Calculated properties

Within DFT-PBEsol, In2Ga2AlAs5 (R3m) (+1% biaxial strain in the (0001) plane) is found to have an elastic strain energy of 1.940 meV/atom and an average in-plane stress (tensile positive) of 1.280 GPa.
beta-quartz silicon(IV) oxide was studied in DFT-PBEsol (remark: doubtful), where its hole effective mass (harmonic mean over directions) equals 2.769 m_0.